r2SCAN+rVV10 predicts that orthorhombic TlHgBr₃ (Pnma, no. 62) has a density of 7.00 g/cm3, a signed distance to the hull of all other phases (positive above) of -6 meV atom⁻¹ and a cohesive energy (E_coh) of 2.23 eV/atom.

r²SCAN predicts that rhombohedral Na₂CrMoS₄ (R-3m, no. 166) has a density of 3.65 g/cm3, a signed distance to the hull of all other phases (positive above) of 40 meV atom⁻¹ and a cohesive energy (E_coh) of 4.01 eV/atom.

r2SCAN+rVV10 gives ThNBr (P4/nmm) a density of 8.52 g/cm3, a signed distance to the hull of all other phases (positive above) of -339 meV atom⁻¹ and a cohesive energy (E_coh) of 6.48 eV/atom.

GGA-PBE gives monoclinic KNaZnTe₂ (C2/m, no. 12) a density of 3.80 g/cm3, a signed distance to the hull of all other phases (positive above) of 15 meV atom⁻¹ and a cohesive energy (E_coh) of 2.38 eV/atom.

As measured, Co2Ge (hexagonal, P63/mmc) has a density of 8.91 g/cm³. r²SCAN gives Co2Ge (Pnma) a density of 9.30 g/cm3, a signed distance to the hull of all other phases (positive above) of 81 meV atom⁻¹, a cohesive energy (E_coh) of 4.43 eV/atom and a total density of states (TDOS) at EF of 0.58 per eV per atom.

r²SCAN gives monoclinic Rb₂TlGaF₆ (P2₁/c, no. 14) (spin polarization neglected) a density of 5.13 g/cm3 and a cohesive energy (E_coh) of 3.98 eV/atom.

r2SCAN+U gives orthorhombic TaVF₇ (Cmcm, no. 63) a density of 4.87 g/cm3 and a signed distance to the hull of all other phases (positive above) of 100 meV atom⁻¹.

GGA-PBEsol gives orthorhombic PbTcO₃ (Imma, no. 74) a density of 9.52 g/cm3.

r²SCAN predicts that Ta2SiTe2 (R3m) has a density of 8.62 g/cm3, a signed distance to the hull of all other phases (positive above) of 243 meV atom⁻¹, a cohesive energy (E_coh) of 5.33 eV/atom and a total density of states (TDOS) at EF of 0.11 per eV per atom.

r2SCAN+U+rVV10 predicts that orthorhombic WNCl₂ (Cmcm, no. 63) (spin polarization neglected) has a density of 4.68 g/cm3 and a total density of states (TDOS) at EF of 0.129 per eV per atom.

r²SCAN gives rhombohedral CaNi₃Mn₄O₁₂ (R3, no. 146) a density of 5.32 g/cm3, a signed distance to the hull of all other phases (positive above) of 35 meV atom⁻¹ and a cohesive energy (E_coh) of 5.09 eV/atom.

GGA-PBE predicts that β-KSiH₃ (Pnma, no. 62) has a density of 1.40 g/cm3, a signed distance to the hull of all other phases (positive above) of -56 meV atom⁻¹ and a cohesive energy (E_coh) of 2.58 eV/atom.

r2SCAN+U predicts that HgVCl3 (P63/mmc) has a density of 4.46 g/cm3.

r2SCAN+U gives PuVO4 (I41/a) a density of 7.87 g/cm3.

r²SCAN predicts that orthorhombic NiAsP (Pmn2₁, no. 31) has a density of 6.08 g/cm3, a signed distance to the hull of all other phases (positive above) of 21 meV atom⁻¹, a cohesive energy (E_coh) of 3.97 eV/atom and a total density of states (TDOS) at EF of 0.32 per eV per atom.

r²SCAN gives cubic Na₂LiAgF₆ (Fm-3m, no. 225) a density of 3.61 g/cm3, a signed distance to the hull of all other phases (positive above) of 122 meV atom⁻¹ and a cohesive energy (E_coh) of 3.42 eV/atom.